Simulation summary

A freestanding sheet of BiSbSe<sub>3</sub> [R3m] (2 layers) was studied in HSE06@PBE, where its computed lowest direct band-gap energy E<sub>dir</sub> equals 0.700 eV.